DFT results

According to PET-OMAD-S+D3(BJ) (machine-learned potential), BaSr2Sn3O9 (P4/mmm) ((001) plane strained biaxially by +1.6%) has an E_strained − E_unstrained of 7.188 meV atom⁻¹ and a half-trace of the in-plane stress tensor (compression negative) of 5.195 GPa.
At the LDA level, Cd2Hg2S3Se (P3m1) (+2% biaxial strain in the (10-10) plane, other dimensions held) shows an E_strained − E_unstrained of 8.786 meV atom⁻¹ and a half-trace of the in-plane stress tensor (compression negative) of 2.630 GPa.
At the r²SCAN level, Li2PdH4 (I4/mmm) ((001) plane strained biaxially by +3%) shows an E_strained − E_unstrained of 3.637 meV atom⁻¹ and a half-trace of the in-plane stress tensor (compression negative) of 2.544 GPa.
At the PET-OMAD-S (machine-learned potential) level, MgZn2O3 (Cm) ((001) plane strained biaxially by +1.5%) shows an E_strained − E_unstrained of 2.764 meV atom⁻¹ and a half-trace of the in-plane stress tensor (compression negative) of 2.479 GPa.